Calculated properties

Q: What does WC give for GdInN2 (R-3m) (+1% equibiaxial strain in (0001))?
A: The maximum site-projected spin moment is 6.900 μ_B.

Q: What does PW91 give for Mn2CoNiSb2 (R3m) (+1.6% equibiaxial strain in (11-20))?
A: The maximum site-projected spin moment is 3.775 μ_B.

Task: estimate the RPBE result for MnZnS2 (Cm) (+0.5% equibiaxial strain in (001)).
Answer: maximum site-projected spin moment 4.049 μ_B

Task: estimate the LDA result for LaTiAl2O6 (I-42m).
Answer: maximum site-projected spin moment 1.021 μ_B

Task: estimate the PBE+U result for TlNiZrF7 (Cmcm).
Answer: maximum site-projected spin moment 1.860 μ_B

Task: estimate the PW91 result for a two-dimensional (2D) nanosheet of NiBi2S2Te2.
Answer: maximum site-projected spin moment 1.111 μ_B

Task: estimate the PBE+U result for RbMn2VO7 (P2/c).
Answer: maximum site-projected spin moment 2.910 μ_B

Task: estimate the LDA result for MnSe (R-3m).
Answer: maximum site-projected spin moment 3.979 μ_B

Task: estimate the r²SCAN+rVV10 result for MnBi2Se2Te2 (R3m).
Answer: maximum site-projected spin moment 4.370 μ_B

Task: estimate the GGA-PBE result for Mg2Ni8P (P4/mmm).
Answer: maximum site-projected spin moment 0.410 μ_B

In the lab, unstrained Cr2S3 (β, R-3) shows an ordered moment of 1.36 μB (for Cr, 4.2 K, Cr II site).
Task: estimate the r²SCAN result for Cr2S3 (R-3) (keeping the Cr2Se3 lattice).
Answer: maximum site-projected spin moment 3.287 μ_B

Q: What does r²SCAN give for Fe2Co3O5 (C2/m)?
A: The maximum site-projected spin moment is 3.830 μ_B.

Q: What does GGA-PBE give for V3Mn3B4 (Amm2)?
A: The maximum site-projected spin moment is 1.760 μ_B.

Measurements on unstrained FeTaO4 (P42/mnm) find an ordered moment of 2.96 μB (for Fe, 77 K).
Task: estimate the GGA-PBEsol result for FeTaO4 (F222) (uniaxial strain ε = +0.8% along [100]).
Answer: maximum site-projected spin moment 3.696 μ_B, ΔE vs. the undeformed cell 0.629 meV per atom and σ_uniaxial (tensile > 0) 2.182 GPa

Task: estimate the LDA result for GeCr2SiTe6 (R3).
Answer: maximum site-projected spin moment 3.163 μ_B

Task: estimate the HSE result for HfVSe4 (Cmmm) (uniaxial strain ε = +2% along [100]) (remark: doubtful: the run may have ended in a false, metastable or unconverged electronic or spin state).
Answer: maximum site-projected spin moment 1.757 μ_B

Q: What does GGA-PBEsol give for MnFeO3 (R3c)?
A: The maximum site-projected spin moment is 3.729 μ_B.

Task: estimate the TASK result for Re2Se4Cl5 (P1).
Answer: maximum site-projected spin moment 1.040 μ_B

Q: What does GGA-PBEsol give for CoNiTi2O6 (R3) (remark: not the ground state)?
A: The maximum site-projected spin moment is 2.379 μ_B.

Task: estimate the GGA-PBE result for MgCr4O8 (F-43m).
Answer: maximum site-projected spin moment 2.374 μ_B

Q: What does GGA-PBEsol give for KFeHf2O6 (Amm2) (remark: not the ground state)?
A: The maximum site-projected spin moment is 3.891 μ_B.

Q: What does LDA give for a two-dimensional (2D) nanosheet of VSSe?
A: The maximum site-projected spin moment is 0.404 μ_B.

Q: What does r²SCAN give for RbNaFeO2 (C2/c)?
A: The maximum site-projected spin moment is 3.550 μ_B.

Q: What does LDA+U give for Ni2HfTiO6 (R3)?
A: The maximum site-projected spin moment is 1.769 μ_B.